Calculations on orthorhombic cadmium mercury zinc selenide (CdHg<sub>2</sub>Zn<sub>2</sub>Se<sub>5</sub>) (Imm2) with r2SCAN+rVV10 yield a volume per atom of 26.1 Å3/atom.